| Compound | Space group | Case | Theory | Remark | Result |
|---|---|---|---|---|---|
| Ga$_2$AlAs$_3$ | No. 8 | neutral point defect $\mathrm{Vac_{As}}$ (next to 1 Al and 3 Ga), periodic cell with 30 atoms | PBEsol | doubtful: the moment doesn't fit the electron count, so bands are partly filled on this k-mesh | net spin moment of the cell 0.611 μB; largest spin moment on one atom 0.093 μB |
| inverse spinel magnesium orthostannate | No. 74 | point defect $\mathrm{Ga_{Sn}}$, 1 out of 4 | PBE | - | net spin moment of the cell 1 μB; largest spin moment on one atom 0.160 μB |
| MgH2 | Imma | neutral H vacancy (2-fold site), 72-atom cell | PBEsol | - | net spin moment of the cell 1 μB; largest spin moment on one atom 0.020 μB |
| Ga2B4GeP5 | Cm | middle pair | RPBE+D3 | doubtful | net spin moment of the cell 0.486 μB; largest spin moment on one atom 0.053 μB; interaction energy of the pair (negative for attraction) -0.697 eV |
| ordered CoGe$_{0.25}$Si$_{0.75}$ | No. 146 | point defect $\mathrm{Mn_{Co}}$ (next to 6 Co, 1 Ge and 6 Si), 1 out of 16 | PBE | doubtful: the moment doesn't fit the electron count, so bands are partly filled on this k-mesh | net spin moment of the cell 1.8 μB; largest spin moment on one atom 0.680 μB |
| MgCd$_2$Zn$_3$O$_6$ | No. 156 | neutral point defect $\mathrm{Vac_{Cd}}$ (site 2 of 2), periodic cell with 36 atoms | SCAN | doubtful: the moment doesn't fit the electron count, so bands are partly filled on this k-mesh | net spin moment of the cell 1.833 μB; largest spin moment on one atom 0.436 μB |
| Ge3Si3N8 | Pm | neutral Ge vacancy (site 3 of 3), 28-atom cell | PBE+D3 | - | net spin moment of the cell 4 μB; largest spin moment on one atom 0.845 μB |
| 3C-SiC | F-43m | Al substituting for Si, 1 in 27 | PBE | doubtful: the moment doesn't fit the electron count, so bands are partly filled on this k-mesh | net spin moment of the cell 0.772 μB; largest spin moment on one atom 0.025 μB |